wurtzite ZnO (P63mc), Cu on Zn's site next to Li on Zn's site, charge -1, spin 1/2, about Cs symmetry, nucleus: Cu with 4 O at 1.86 to 2.02 Å, part of the defect and with the most spin / DD-PBE0 on HSE06 geometries (remark: not checked against measurements) / e²Qq/h for ⁶³Cu -139 MHz
monoclinic HfO2 (P21/c), In on Hf's site next to interstitial Cu, charge +1, spin 1/2, about C1 symmetry, nucleus: Cu with 4 O at 1.90 to 1.93 Å, 1 In at 2.51 Å and 1 Hf at 2.58 Å, part of the defect and with the most spin / r2SCAN on HSE06 geometries (remark: not checked against measurements) / e²Qq/h for ⁶³Cu 9.93 MHz